First-principles data

## tetragonal MgV2Rh3 intermetallic (space group P4/mmm)
optB88-vdW results
magnetic moment: 0.1 μB per atom

## cubic Ni2AuAg intermetallic (space group Fm-3m)
DFT-HSE06 results
magnetic moment: 0.4 μB per atom

## cubic TaCuCo4 intermetallic (space group F-43m)
DFT-PBEsol results
magnetic moment: 0.5 μB per atom

## β-NiMn, +4.5% [001] uniaxial strain
DFT-PBEsol results
magnetic moment: 2.2 μB per atom

## Ba2V3O9 (space group P21), +2.25% uniaxial strain along [001]
DFT-PBEsol results
magnetic moment: 0.1 μB per atom

## orthorhombic titanium tantalum oxide (Ti3TaO7) (space group C2221)
DFT-PBEsol results
magnetic moment: 0.1 μB per atom

## orthorhombic MnCo2Sn3 intermetallic (space group Cmmm)
HSEsol results
remark: doubtful: it relaxed to a cell whose proportions differ from the given one's by over 8%
magnetic moment: 1.2 μB per atom

## Mo2AlSb3 (space group P-4m2)
DFT-HSE06 results
magnetic moment: 0.3 μB per atom